First-principles data

According to r2SCAN meta-GGA, an O atom (bonded to 2 Ga and 1 Zn; to 2 Ga and 2 Zn without the defect; 3.19 Å from the defect) at interstitial H (charge -1; as a hydroxyl; nearest metals Ga at 2.5 Å, Ga at 2.5 Å, Zn at 2.5 Å, Zn at 2.6 Å and Zn at 2.8 Å) in amorphous Ga-Zn oxide (Ga:Zn = 1:1) (remark: such values missed their lab check; a learned potential made the glass; metals trap two of the electrons, and in HSE06 such forms are almost never as stable as charge +1) has a C_Q (e²qQ/h) of ¹⁷O of 4.68 MHz and an EFG asymmetry parameter η of 0.89. At the transition-state theory on r2SCAN+rVV10 level, the reaction Ru(dmbd)(CO)3 → Ru(dmbd)(CO)2* + CO (Ru(dmbd)(CO)3 = tricarbonyl(2,3-dimethylbutadiene)ruthenium) on AlN(0001) with 75% of the surface Al atoms bearing NH2 and 25% bearing NH3 (A = 1.00 nm², P = 10 Pa) (remark: this method missed its lab check on sticking probabilities; a lower path may exist; the polar slab has an unscreened field; the saddle may be that of another motion) shows a log10(r_net / s⁻¹) per site at 150 °C, competing reactions neglected of -15.1, a log10(r_net / s⁻¹) per site at 250 °C, competing reactions neglected of -12.2, a log10(r_net / s⁻¹) per site at 350 °C, competing reactions neglected of -10.2 and a log10(r_net / s⁻¹) per site at 450 °C, competing reactions neglected of -8.7. At the HSE06 on r2SCAN geometries level, a Ga atom (bonded to 4 O; 3.94 Å from the defect) at an O vacancy (charge 0; the missing O was bonded to 1 In and 3 Ga; nearest metals Ga at 1.3 Å, In at 2.2 Å, Ga at 2.4 Å, Ga at 3.0 Å and In at 3.5 Å) in amorphous In-Ga oxide (In:Ga = 1:5) (remark: such values missed their lab check; a learned potential made the glass) shows a nuclear quadrupole coupling constant C_Q of ⁷¹Ga of 24.1 MHz. At the rev-vdW-DF2 level, Si-terminated NbSi2(10-12) with one Nb atom 1.2 Å below the surface replaced by Ge (structural relaxation displaces germanium from the site) (remark: this method missed its lab check on pure metals) shows a Ge-for-Nb substitution energy vs. solid germanium and niobium of 2.08 eV and an E_segr from a like site at 4.1 Å depth to this site (negative if exothermic) of -2.20 eV. According to LAK on r2SCAN geometries, Si (Fd-3m) with N on 0.781% of the Si sites (3.9×10²⁰ cm⁻³) (periodic array of neutral dopants, at the undoped r2SCAN lattice, site symmetry 3m, no spin-orbit coupling) (remark: not checked against measurements; another form is close in energy, and other methods may prefer it; one dopant per cell can't show mixed charge states) has a no. of free carriers per dopant (host conduction or valence band) of 0.00. According to HSE06 hybrid DFT, interstitial H near the interface of SiO2 on Si(111) (0.1 Å into the amorphous SiO2 from interface 2, bonded to 2 Si at charge +1, bonded to 1 Si at charge -1) (remark: one site in one model; a metastable level; this method missed its lab check) has a trap energy ET − EV for the +1/0 transition, referenced to the Si valence band of 0.94 eV, an EC − Et (+1/0, Si) of 0.19 eV, a (+1/0) charge transition level above the a-SiO2 VBM of 4.58 eV, a (+1/0) charge transition level below the CBM of amorphous SiO2 of 2.89 eV, a trap energy ET − EV for the 0/-1 transition, referenced to the Si valence band of 0.85 eV and an EC − Et (0/-1, Si) of 0.27 eV. At the r2SCAN+rVV10 on rescaled PBEsol geometries level, the Mo solute atom at the (0001) surface of hexagonal Ru in P63/mmc, #194 (non-reconstructed (01-19) vicinal with terraces of mean width 10.5 Å bounded alternately by A and B steps, Mo dopant on Ru sites in the edge row of the close-packed A step (square-faceted riser), line density 1 per 8.1 Å of step) shows a Mo magnetic moment of 0.0 μ_B. At the RPBE//rev-vdW-DF2 level, the reaction Ir(CH3CH(CH2)CH3)(CO)3* → Ir(CH3C(CH2)CH3)(CO)3* + H* on Al/Ir-terminated IrAl(110) (remark: this method puts whole depositions too far uphill) shows an energy of reaction with all species adsorbed separately of -0.01 eV. At the harmonic transition-state theory on rev-vdW-DF2 level, the elementary step H2* → 2H* on Rh(211) with a H precoverage of 15.0 × 10¹⁴ atoms/cm² (surface cell area 1.07 nm²) (remark: this method missed its lab check on clean surfaces' barriers; getting through the layer probably has a higher barrier) shows a base-10 logarithm of the per-site reverse rate constant in s⁻¹ at 300 °C and unit coverages of 8.1 and a decadic logarithm of the reactive sticking coefficient at 300 °C in the absence of blocking by the layer of -0.7. According to r2SCAN meta-GGA, the oxygen impurity in the Σ = 5 (001) twist grain boundary of bcc molybdenum (areal solute density 1.01 atoms/nm²) (remark: this method missed its lab check) has an energy change on moving the solute from its most stable bulk Mo site to the most stable segregation site (negative if bound) of -2.71 eV. At the DFT-LDA level, wurtzite Al0.83Sc0.17N containing 2.08 at.% yttrium relative to total cations (stress-free, Al39Sc8YN48 SQS supercell, one configuration) shows a static k value perpendicular to the c-axis at fixed strain of 9.13 and an ε33^S (static) of 11.52. According to PBE0-D3(BJ)//ωB97X-D3(BJ), the gas-phase dissociative electron attachment e⁻ + GeMe(OMe)2 → GeMe(OMe)⁻ + OCH3 (remark: not checked against measurements) has a thermochemical threshold at 0 K of 1.64 eV. According to LDA on r2SCAN+rVV10 geometries, the (100) boundary between ferroelectric domains with polarizations 180° apart in tetragonal BaTiO3 (in-plane strain η1 = η2 = -3% (Voigt), polar axis along 3) (remark: not checked against measurements; may not be converged with the cell's length) has an areal energy barrier for rigid domain-wall motion by one step of 191.3 mJ/m². According to r2SCAN meta-GGA, boron on the carbon site complexed with boron on the carbon site in 4H-SiC (lowest-energy configuration for each charge state) (remark: not checked against measurements) has a charge-state transition level (+1/0) referenced to the VBM of 0.02 eV, a pressure coefficient of ε(+1/0) − EV of 0 meV/GPa and a pressure coefficient of the depth of the (+1/0) charge transition level below the conduction band edge of 2 meV/GPa. At the HSE06 hybrid DFT level, an O vacancy (charge +1; the missing O was bonded to 1 In, 1 Ga and 2 Zn; nearest metals Ga at 1.9 Å, Zn at 2.0 Å, Zn at 2.3 Å, In at 2.8 Å and Ga at 3.5 Å) in amorphous phase of In-Ga-Zn-O with 1:3:6 cation stoichiometry (remark: not checked against measurements; a learned potential made the glass) shows an energy relative to the average of the two neighboring charge states (positive if this form is never stable) of 1.51 eV. At the r2SCAN meta-GGA level, an O atom (neighbours Ga at 1.87 Å (which has 3 O), Zn at 1.90 Å (3 O), In at 2.11 Å (5 O); 2.89 Å from the defect) at an O vacancy (charge +1; the missing O was bonded to 2 In, 1 Ga and 1 Zn; nearest metals Ga at 1.9 Å, In at 2.1 Å, Zn at 2.5 Å, In at 2.7 Å and Ga at 3.0 Å) in amorphous phase of In-Ga-Zn-O with 1:1:2 cation stoichiometry (remark: a learned potential made the glass; this form is never the stable one in HSE06) shows a s-orbital spin population in the atom's PAW sphere of 0.006 electrons and a p-orbital spin population in the atom's PAW sphere of 0.038 electrons. At the r2SCAN meta-GGA level, substitutional Rh solute on the Ti site at the (0001) deformation fault (I2) in hexagonal Ti in P63/mmc, #194 (remark: this method probably overstates the magnetism) shows a nearest-neighbor distance of Rh on the site nearest the fault plane of 2.831 Å, a shortest interatomic distance to Rh at a site far from the fault of 2.754 Å and a ΔV_rel at a site remote from the fault plane of -5.9 Å3. At the r2SCAN meta-GGA level, an O atom (bonded to 4 Zn; 3.39 Å from the defect) at interstitial H (charge +1; as a hydroxyl; nearest metals Zn at 2.4 Å, Zn at 2.6 Å, Zn at 2.6 Å, Zn at 2.6 Å and Zn at 2.7 Å) in amorphous Ga-Zn oxide (Ga:Zn = 1:5) (remark: not checked against measurements; a learned potential made the glass; without the cell's charged background, about 0.2 eV higher per unit of positive charge; with the core hole its sign may differ) shows an initial-state O 1s core-level binding energy shift relative to the O average in the defect-free film of 0.05 eV and an O 1s BE shift (initial state only, same atom, defective minus pristine) of 0.18 eV. At the ωB97M-V//r2SCAN+rVV10 level, the reaction Al(CH3)3(g) → Al(CH3)2* + CH3* (dissociative adsorption; Al(CH3)2 goes to the P atom and CH3 to the In atom) at the two atoms of one dimer (bare In and bare P) on pristine mixed-dimer-terminated InP(001)-2×4 (2.77 nm² surface cell) (remark: r2SCAN+rVV10 missed its lab check on barriers) shows an activation barrier from the adsorbed state of 0.03 eV, a ΔE‡ measured from the infinitely separated reactants of -1.12 eV and a ΔE‡_rev of 0.00 eV. At the ωB97M-V/SMD//B3LYP-D4 level, the aqueous cleavage of the Ge-Si bond of Ge(OSiH3)2(SiH3)-SiH3 (a cluster model of SiGe under its native oxide) by HF (extra explicit waters: 3, etchant: 1 M, mechanism: associative) (remark: this method missed its lab check; ωB97M-V's barriers for Ge and SiGe are far above those from measured etch rates) shows a Gibbs free energy barrier at 25 °C (largest rise from the reactants or any preceding minimum) of 155.5 kJ/mol, a common logarithm of the transition-state theory (TST) rate per bond per second in 1 molar etchant at 25 °C of -14.5 and a log10 of the dilute-limit bimolecular TST rate constant per bond in M⁻¹ s⁻¹ at 25 °C of -14.5. At the DFT-LDA level, anatase (TiO2)_8 containing 1 substitutional Sn at Ti positions (pseudomorphic (101) layer, equibiaxial strain 0%, crystal symmetry P-42m) (remark: not checked against measurements) shows a strain energy referenced to the fully relaxed, stress-free cell of 0.0 meV per formula unit and an avg. in-plane stress (tensile +, compressive −) of 0.0 GPa. According to r2SCAN with a full core hole, the mean spectrum of 32 random O atoms in amorphous InGaZnO4 cooled from the melt at 270 K/ps (defects: none, broadening: 1 eV, energy calibration: ZnO peak (expt.)) (remark: such values missed their lab check; a learned potential made the glass) has an oxygen K-edge XAS onset (0.25 Mb cross-section threshold) of 531.84 eV, an O K-edge XAS intensity-weighted average energy (IWAE, 528–548 eV) of 538.47 eV and an energy position E_max of the only O K-edge XAS maximum of 534.2 eV. At the HSE06 hybrid DFT level, interstitial H near the interface of Al2O3 on 4H-SiC(0001) (3.7 Å into the amorphous Al2O3 from interface 1, the Si face, (0001), of 4H-SiC against Al2O3, bonded to 1 O at charge +1, bonded to 2 Al at charge -1) (remark: one site in one model; its depth differs with its charge; this method missed its lab check; includes rebonding) shows a ΔQ (+1/-1) of 6.8 amu^½ Å. At the r2SCAN-D4//ωB97X-D3(BJ) level, the bimolecular gas-phase abstraction step H + GeCl2 → GeCl + HCl (remark: the same calculation in ωB97M-V missed its lab check on activation energies; the saddle lies below the separated products) shows an activation enthalpy ΔH‡ at 298 K for the doublet pathway from isolated reactants of -34.0 kJ/mol.